With r2SCAN ΔSCF on r2SCAN+rVV10 geometries, we obtain for a surface O atom (bonded to 3 Hf, and to Ta of the adsorbate; 1.3 Å below the adsorbate-free surface's top heavy atom) beside the adsorbed product of the step O-H* + Ta(NtBu)(NEt2)3 → O-Ta(NtBu)(NEt2)2* + HNEt2 on hydroxylated (-111) surface of monoclinic HfO2 with 2.3 terminal and 2.3 bridging OH groups per nm² (θ = 0.76 nm⁻²) (remark: its lab check passed, but had no case like this; the product may have lower forms) a BE(O 1s) relative to E_vac of the surface prior to adsorption (single-line experimental calibration) of 535.19 eV, an O 1s binding energy shift relative to the substrate peak of -0.01 eV, a ΔBE_initial(O 1s) vs. substrate peak of 0.05 eV and a final-state component of the O 1s CLS (referenced to the substrate line) of -0.06 eV. With PBEsol ΔSCF on r2SCAN+rVV10 geometries, we obtain for a surface O atom (bonded to Si, and to Y of the adsorbate; 0.3 Å below the adsorbate-free surface's top heavy atom) beside the adsorbed product of the step O-Y(C5H5)2* + O3 → O-Y(C5H5)(C5H5O3)* (earlier: YCp3 binds at O-H and loses Cp as CpH) on α-cristobalite SiO2(101) with 4.9 single silanols per nm² (coverage 0.61 per nm²) (remark: its lab check passed, but had no case like this; the product may have lower forms) a BE(O 1s) relative to E_vac of the surface prior to adsorption (single-line experimental calibration) of 536.16 eV and an O 1s binding energy shift relative to the substrate peak of -1.79 eV. Calculations on a surface O atom (bonded to Zn, and to Si of the adsorbate; accepting an H bond from O; 0.7 Å above the adsorbate-free surface's top heavy atom) beside reacted Si2Cl6 (split into Cl5Si2 (on O) and Cl (on Zn)) on hydroxylated wurtzite ZnO(0001), with 5.6 bridging OH per nm² (coverage 0.92 per nm²) with PBEsol ΔSCF on r2SCAN+rVV10 geometries (remark: its lab check passed, but had no case like this; the slab has an unscreened polarization field; the slab's own field lowers the top's lines by roughly 0.2 eV against the substrate's; other products may be lower) yield a BE(O 1s) relative to E_vac of the surface prior to adsorption (single-line experimental calibration) of 534.27 eV and an O 1s binding energy shift relative to the substrate peak of 0.75 eV. Calculations on a surface O atom (bonded to 2 Ta, and to Al of the adsorbate; 2.5 Å below the adsorbate-free surface's top heavy atom) beside the adsorbed product of the step O-H* + O-AlMe2* → (O)2AlMe* + CH4 (earlier: AlMe3 monomer binds at O-H and loses Me as CH4) on amorphous Ta2O5 with a surface OH density of 4.7 nm⁻² (θ = 0.79 nm⁻²) with PBEsol ΔSCF on r2SCAN+rVV10 geometries (remark: its lab check passed, but had no case like this; one small patch, and a learned potential made the glass; the surface is metastable, as it has a lower form; the product may have lower forms) yield a BE(O 1s) relative to E_vac of the surface prior to adsorption (single-line experimental calibration) of 536.05 eV and an O 1s binding energy shift relative to the substrate peak of 0.71 eV. Calculations on an O atom (bonded to 1 Si at 1.62 Å and 1 La at 2.20 Å with an angle of 149°; bonded to the added La; 3.7 Å into the amorphous SiO2 from the electrode's outer plane) at La on Si's site (2.9 Å into the amorphous SiO2 from the electrode's outer plane) in a stack of amorphous SiO2 film with TiN(001) top and bottom electrodes and 1.7 × 10¹⁴ cm⁻² of extra oxygen with r2SCAN ΔSCF (remark: atoms' shifts narrowly missed their lab check; one small model of the interface; atoms move off their sites; the oxide's binding energies are probably too high) yield an O 1s core-electron binding energy (CEBE) from the Fermi level, with one-line calibration to experiment of 530.61 eV. With PBEsol ΔSCF on r2SCAN+rVV10 geometries, we obtain for an O atom (in C2H6InO3; bonded to C and O) of the adsorbed product of the step O-InMe2* + O3 → O-InMe(CH2-OOOH)* (earlier: InMe3 binds at O-H and loses Me as CH4) on hydroxyl-terminated bixbyite In2O3(111) with 3.4 bridging OH groups per square nanometer (θ = 0.56 nm⁻²) (remark: its lab check passed, but had no case like this; the product may have lower forms; less sure, as electrons probably drifted into a level that the hole pulls down) a BE(O 1s) relative to E_vac of the surface prior to adsorption (single-line experimental calibration) of 537.80 eV and an O 1s binding energy shift relative to the substrate peak of 3.75 eV. Calculations on a surface O atom (bonded to 2 Zr, and to C of the adsorbate; level with the adsorbate-free surface's top heavy atom) beside intact adsorbed EtCOOH on clean monoclinic ZrO2(-111) surface (θ = 0.75 nm⁻²) with HSE06 ΔSCF on r2SCAN+rVV10 geometries (remark: its lab check passed, but had no case like this; at best metastable, as a reacted form is lower; a bond of the surface opens) yield a BE(O 1s) relative to E_vac of the surface prior to adsorption (single-line experimental calibration) of 536.54 eV and an O 1s binding energy shift relative to the substrate peak of 1.36 eV. Calculations on a surface O atom (bonded to 3 Al, and to Ti of the adsorbate; 1.8 Å below the adsorbate-free surface's top heavy atom) beside intact adsorbed Ti(OiPr)4 on amorphous Al2O3 with 7.2 OH per nm² (coverage 0.45 per nm²) with r2SCAN ΔSCF on r2SCAN+rVV10 geometries (remark: its lab check passed, but had no case like this; one small patch, and a learned potential made the glass; the surface is metastable, as it has a lower form; a bond of the surface opens) yield a BE(O 1s) relative to E_vac of the surface prior to adsorption (single-line experimental calibration) of 536.29 eV, an O 1s binding energy shift relative to the substrate peak of 0.26 eV, a ΔBE_initial(O 1s) vs. substrate peak of 0.47 eV and a final-state component of the O 1s CLS (referenced to the substrate line) of -0.21 eV.